At the r2SCAN meta-GGA level, HfSiSe (P4/nmm) (+2% biaxial strain in the (100) plane) shows a theoretical energy band gap of 0.0 eV. At the GGA-PBEsol level, Sr2BiSbO6 (C2/m) (remark: without LO-TO splitting) shows a highest optical phonon frequency at Γ of 662 cm⁻¹. According to GGA-PBEsol, Co2AlInO8 (P-1) has a mean atomic volume of 10 Å^3/atom. At the r2SCAN+rVV10 level, rhombohedral PdRaCl6 (#166) (remark: doubtful) shows an electron effective mass m* of 0.55 mₑ.